Calculated properties

Formula; Symmetry; System; Theory; Electronic density of states near the Fermi level (within about 0.4 eV) [states/eV per atom]
Hf8C4N3; C2/m; neutral N-on-C antisite (site 2 of 3), 30-atom cell; HISS; 0.167
Al2Cu3Pt2; R3m, #160; V_Al^{0} center (next to 6 Al, 3 Cu and 3 Pt), calculated in a cell of 28 atoms; r2SCAN; 0.423